DFT results

We ran r2SCAN+D4 on rhombohedral Al2In3N2P3 (R3m) (ε = +2.4% along [1-100], all other strain components zero) and found that its calculated band gap is 0.00 eV. When trigonal NiV2 (P-3m1) is calculated with hybrid DFT (HSE06), the calculated band gap is 0.00 eV.